HfPd6Ga [P4/mmm] / r2SCAN meta-GGA / E_form: -0.69 eV per atom
orthorhombic Ti₅Pd₆Al [Cmmm, orthorhombic] / r2SCAN meta-GGA / E_form: -0.60 eV per atom
monoclinic Ti₅Nb₂Mo₂ [C2/m, monoclinic] / r2SCAN meta-GGA / E_form: -0.04 eV per atom
RbCuInBr6 [P1] / r²SCAN+rVV10 / E_form: -1.00 eV per atom
tetragonal CaYRu₂Si₂ [P4mm, tetragonal] / r2SCAN meta-GGA / E_form: -0.79 eV per atom
monoclinic NaMoO(PO₄) [C2/c, monoclinic] / r²SCAN+U / E_form: -2.37 eV per atom
triclinic NiPt₂Si₂ [P1̄, triclinic] / r2SCAN meta-GGA / E_form: -0.57 eV per atom
monoclinic Ac₂RuO₆H [P2₁/c, monoclinic] / r2SCAN meta-GGA / E_form: -2.43 eV per atom
LaAgZn2 [Fm-3m] / r2SCAN meta-GGA / E_form: -0.26 eV per atom
SrMg2Au4 [I4/mmm] / r2SCAN meta-GGA / E_form: -0.67 eV per atom
hexagonal CeIrGeH [P6̄m2, hexagonal] / r2SCAN meta-GGA / E_form: -0.79 eV per atom
hexagonal Cm(BF₄)₃ [P6₃/m, hexagonal] / r2SCAN meta-GGA / E_form: -3.37 eV per atom
tetragonal Y₂Au₄Ga₃Ge [P4̄m2, tetragonal] / r2SCAN meta-GGA / E_form: -0.61 eV per atom
rhombohedral ordered NaMg₀.₅Cd₀.₅Cl₃ [R3, rhombohedral] / r2SCAN meta-GGA / E_form: -1.88 eV per atom
CaHf4Rh5 [P4/mmm] / r2SCAN meta-GGA / E_form: -0.86 eV per atom
rhombohedral Ta₂Nb₅Co₆ [R3̄m, rhombohedral] / r2SCAN meta-GGA / E_form: -0.10 eV per atom
Y4HfCo5 [P4/mmm] / r2SCAN meta-GGA / E_form: -0.15 eV per atom
rhombohedral Mn₄SbSe₈ [R3̄m, rhombohedral] / r2SCAN meta-GGA / E_form: -0.61 eV per atom
RbSrVS4 [P21/m] / r²SCAN+rVV10 / E_form: -1.59 eV per atom
monoclinic C₂H₇B₇ClIP₂ [P2₁/c, monoclinic] / r²SCAN+rVV10 / E_form: -0.14 eV per atom
tetragonal Cs₄U(SCN)₈ [P4/n, tetragonal] / r²SCAN+rVV10 / E_form: -0.42 eV per atom
KHgSbBr6 [P312] / r²SCAN+rVV10 / E_form: -0.89 eV per atom
monoclinic ordered CaIrIn₀.₅Al₁.₅ [Cm, monoclinic] / r2SCAN meta-GGA / E_form: -0.70 eV per atom
CrGa [R-3m] / r2SCAN meta-GGA / E_form: -0.07 eV per atom
CaCu5-type NdIr₅ / r2SCAN meta-GGA / E_form: -0.30 eV per atom
Ti6In2O [Fm-3m] / r2SCAN meta-GGA / E_form: -0.81 eV per atom
Mg2InBi2 [P21/m] / r²SCAN+rVV10 / E_form: -0.16 eV per atom
monoclinic CaAl₂Si₃O₁₀ [Cc, monoclinic] / r2SCAN meta-GGA / E_form: -3.12 eV per atom
orthorhombic YNbNi₁₀ [Pmmm, orthorhombic] / r2SCAN meta-GGA / E_form: -0.15 eV per atom
hexagonal V₄GaC₂As [P6̄m2, hexagonal] / r2SCAN meta-GGA / E_form: -0.59 eV per atom
orthorhombic Y₅HfRh₆ [Immm, orthorhombic] / r2SCAN meta-GGA / E_form: -0.88 eV per atom
Mo2Mn3Fe [P63/mmc] / r2SCAN meta-GGA / E_form: 0.14 eV per atom